First-principles data

tellurium dioxide (space group P212121)
functional: r2SCAN+rVV10
shear modulus G: 24.4 GPa
Young's modulus: 62.3 GPa
experiment: TeO2 (amorphous): Young's modulus 50.7 GPa (298 K, ultrasonic); TeO2 (paratellurite, P41212): shear modulus 19 GPa (298 K, isotropic average)

Co3Cu2Be2Al2 (space group I4/mmm)
functional: PBEsol, from the Fermi surface
direction-averaged plasma frequency: 4.80 eV

BiPaO4 (space group I41/amd)
functional: DFT (r2SCAN)
ion-clamped dielectric constant (r²SCAN): 6.40

barium oxide (space group R3m)
functional: DD-r2SCANH with spin-orbit coupling
calculated bandgap: 4.30 eV
experiment: BaO (rocksalt, Fm-3m): band gap 4.0 eV

6R-lead iodide
functional: rev-vdW-DF2
volumetric mass density: 5.41 g/cc
energy above the convex hull of competing phases: 29 meV atom⁻¹
experiment: PbI2 (hexagonal, P-3m1): density 6.16 g/cm³ (298 K)

zinc-blende Ge0.5Si0.5 (space group F-43m)
functional: DFT (r2SCAN)
volume: 21.3 Å³ per atom

Cr3Si-type Ti3Hg
functional: DFT (r2SCAN)
width of the hyperbolic energy window: 0.00 eV
CIELAB chroma C*ab: 11
lightness in CIE L*a*b* colour space: 83
red–green coordinate a*: -2
b* color value (+ yellow, − blue): 11
smallest principal plasma frequency ħω_p: 2.52 eV

LiFe2P2 (space group I4/mmm)
functional: DFT (PBEsol)
volumetric mass density: 4.86 g/cc
N(EF): 0.74 per eV per atom

PbP2O6 (space group P21/c)
functional: DFT (r2SCAN)
remark: without LO-TO splitting
highest Γ-point phonon frequency: 1288 cm⁻¹

rock-salt magnesium selenide (space group Fm-3m)
functional: r2SCAN+rVV10
net magnetic moment μ: 0.00 Bohr magnetons per atom

wolframite-type NiMoO4 (space group P2/c)
functional: DFT (r2SCAN)
E_f: -1.85 eV/atom
experiment: NiMoO4 (C2/m): formation enthalpy -251.3 kcal/mol, or -1.816 eV/atom (298 K)

Ba2MgMoO6 (space group Fm-3m), gap: HSE06
functional: the Bethe-Salpeter equation (on r2SCAN's bands, from HSE06's gap)
E_opt (lowest bright exciton, band gap from HSE06): 3.11 eV

LuSF (space group Pnma), temperature: 300
functional: DFT (r2SCAN)
maximum directional lattice thermal conductivity at 300 K from the Boltzmann transport equation with r2SCAN: 5.15 W m⁻¹ K⁻¹
isotope-pure κph at T = 300 K, averaged over directions (BTE, r2SCAN): 4.16 W m⁻¹ K⁻¹
mean phonon Γ/ω (r2SCAN, 300 K): 2.4 %
four-phonon contribution to the total scattering rate of heat-carrying phonons at 300 K (BTE, r2SCAN): 4 %
Λ50 at 300 K (phonon BTE, r2SCAN): 35.7 nm

Th2CN (space group R-3m)
functional: linear response in PBEsol
dimensionless e-ph coupling constant: 0.52

Sc2AsS (space group R-3m)
functional: DFT (r2SCAN)
bulk resistivity at room temperature: 18.7 μΩ-cm

BaPb(BO3)2 (space group R-3)
functional: r2SCAN, Reuss's bound at 300 K
BR (300 K, r2SCAN): 89 GPa

thallium magnesium chloride (space group Pm-3m)
functional: DFT (PBEsol)
E_f: -1.54 eV/atom

quartz-type germanium dioxide
functional: the Bethe-Salpeter equation (on r2SCAN's bands, from G0W0's gap)
calculated energy of the lowest optically active exciton (with Eg from G0W0): 6.01 eV

Th3PdAl5 (space group P-62m)
functional: DFT (r2SCAN)
volumetric mass density: 7.77 g/cc
energy above the convex hull of competing phases: 51 meV atom⁻¹
cohesive energy: 4.99 eV/atom
N(EF): 0.51 per eV per atom

AgI (space group P63/mmc)
functional: r2SCAN, of the electrons alone, at long wavelengths
Δn: 0.031
refractive index: 2.593
experiment: AgI (iodyrite, P63mc): size of the birefringence 0.01 (single crystal, at 589 nm); AgI (phase not stated): refractive index 2.1 (infrared)

antifluorite sodium sulfide
functional: r2SCAN+rVV10
low-frequency dielectric constant: 6.0
experiment: static permittivity 5

KHTeO3 (space group P21)
functional: a learned potential, on a structure that the potential relaxed and DFT didn't
V_MLIP (MLIP-relaxed geometry, not DFT-relaxed): 16.28 Å³ per atom
ΔEf with both energy and relaxation from an ML potential instead of DFT: -1.391 eV/atom
MLIP energy above competing phases (MLIP-relaxed structure, no DFT relaxation): 51 meV atom⁻¹

LiSr2CuH6 (space group Fm-3m)
functional: r2SCAN+rVV10
volume: 10.6 Å³ per atom

BaNi2Sb2 (space group I4/mmm)
functional: DFT (PBEsol)
E_f: -0.56 eV/atom